* Al_Hf at the 180° domain wall on (100) in polar orthorhombic Hf0.5Zr0.5O2 (space group Pca2_1), with the tetragonal pattern reversed and the polar layers in register, cations ordered in planes that alternate along c, charge -1, defect at (0, 0, 0) of the non-polar parent's cell, one defect per 51 Å² of wall: HSE06 on r²SCAN+rVV10 geometries (remark: not checked against measurements; uncorrected for its images' field, which can attract the wall) absolute value of the defect energy difference between the two domains 0.002 eV